Simulation summary

We ran DFT (LDA) on monoclinic molybdenum phosphide (MoP2) in C2/m (+2% uniaxial strain along [010], other dimensions held) and found that its average DOS within approximately ±0.2 eV of the Fermi level is 0.253 states/eV per atom, its strain energy per atom is 5.641 meV/atom and its uniaxial stress (tension positive) is 6.160 GPa.
We ran DFT-PBEsol on monoclinic zirconium hafnium oxide (ZrHf3O8) in Cm and found that its electron band mass is 0.62 m0.
When tetragonal SrZrO3 in I4/mcm is calculated with DFT-PBEsol, the directionally averaged hole effective mass (harmonic mean) is 2.242 m0.
When tetragonal Fe-Pt-Ni compound FePtNi6 in P4/mmm is calculated with DFT-r2SCAN, the average DOS within approximately ±0.2 eV of the Fermi level is 0.996 states/eV per atom, the degree of spin polarisation around EF is -66.73 % and the maximum spin magnetic moment on a single atom is 3.167 μB.
When triclinic hafnium zirconium selenide (HfZr3Se8) in P1 is calculated with DFT-PBE, the average volume per atom is 24 Å³ per atom.
When tetragonal ruthenium nickel silicide (RuNiSi4) in P4/mmm is calculated with DFT-PBE, the average volume per atom is 14 Å³ per atom.
We ran DFT-PBE on monoclinic NaMgBO3 in C2/c (+0.5% uniaxial strain along [100]) and found that its lowest zone-center optical phonon frequency (negative if imaginary) is 48.30 1/cm, its mean high-frequency relative permittivity is 2.704 and its isotropically averaged refractive index n(λ → ∞) is 1.644.
When rhombohedral cesium lithium indium chloride (Cs2LiInCl6) in R-3m (-1.6% biaxial strain in the (0001) plane) is calculated with PET-OMAD-S+D3(BJ) (machine-learned potential), the strain energy per atom is 2.194 meV/atom and the average in-plane stress (tensile positive) is -0.890 GPa.